With DFT-LDA, we obtain for Pb3CdSe2Te2 [R-3m] (constrained to the Pb3ZnSe2Te2 lattice) a computed lowest direct bandgap of 0.777 eV.